YSeO3F (P21/m) (+1.5% uniaxial strain along [100], other dimensions held) was studied in GW (G₀W₀@r2SCAN), where its calculated minimum vertical band gap equals 6.847 eV. Within HSE06 hybrid DFT, Mn3 S2 Te2 Zn1 (Pm) is found to have an atomic volume of 26.2 Å^3/atom. Au1 Hf1 (P4/nmm) (cell parameters taken from TaAu) was studied in MS-B86bl, where its average DOS within approximately ±0.2 eV of the Fermi level equals 0.602 states/eV per atom. Within r2SCAN+rVV10, SrPbHf2O6 (Imm2) is found to have a calculated band gap Eg of 3.92 eV. Within N12, At6 Cs2 K1 Rb3 (Cm) is found to have a CsK₂At₃–CsRb₂At₃ mixing energy (P-3m1 endmembers as reference) of 0.904 meV per atom. Within DFT-LDA, VRh (Cmmm) is found to have an average DOS within approximately ±0.2 eV of the Fermi level of 0.810 states/eV per atom and an average vF of 2.811 10⁵ m/s. Ge3S5Se (Cm) (+3% biaxial strain in the (001) plane) was studied in r2SCAN+rVV10, where its calculated minimum vertical band gap equals 0.536 eV. InGa3Sb3As (Pmm2) (+1.5% uniaxial strain along [100], other dimensions held) was studied in MACE-MPA-0 (machine-learned potential), where its elastic strain energy equals 1.647 meV per atom and its σ (uniaxial, tension positive) equals 1.175 GPa. Within PET-MAD-S 1.6 (machine-learned potential), Hg1 S3 Te1 Zn3 (Pmm2) is found to have a lowest ω_opt(Γ) (< 0 if imaginary) of 21.30 cm^-1. Li3 O4 Ta1 (C2/m) (+2% biaxial strain parallel to (001)) was studied in r2SCAN meta-GGA (remark: doubtful: two programs disagree under PBEsol), where its lowest ω_opt(Γ) (< 0 if imaginary) equals 61.46 cm^-1. Mg2AgAu4 (I4/mmm) was studied in GGA-PBEsol, where its C33 equals 131.9 GPa, its C44 equals 43.11 GPa, its Poisson's ratio from the Hill-averaged bulk and shear moduli equals 0.359, its vL (polycrystal) equals 3.559 km s⁻¹, its transverse acoustic velocity vT in polycrystalline form equals 1.668 km s⁻¹ and its Debye temperature from elastic constants equals 211.9 K. Within GGA-PBEsol, Ag2 Hg1 S2 Se1 Sn1 Te1 (P1) is found to have an atomic volume of 26.7 Å^3/atom. Within SCAN+rVV10, Al2 Ga2 S3 Te3 (Cm) is found to have a GaAlS₃–GaAlTe₃ mixing energy (Cmc21 endmembers as reference) of 51.52 meV per atom. Within GGA-PBEsol, As2 Au1 Ge1 (C2/m) (+0.75% biaxial strain parallel to (010)) is found to have an atomic volume of 19.7 Å^3/atom. Within PBEsol+DMFT, D019 Fe₃Sn (P6₃/mmc) (+1% strain applied along the [1-100] axis) is found to have a maximum long-time d-shell magnetic moment in the paramagnetic phase of 1.912 Bohr magnetons, a largest instantaneous d-shell magnetic moment of 2.396 Bohr magnetons and a quasiparticle mass renormalization of 5.140. Within PET-MAD-S 1.6 (machine-learned potential), RbAg3Se2 (P-3m1) is found to have a lowest ω_opt(Γ) (< 0 if imaginary) of 42.40 cm^-1.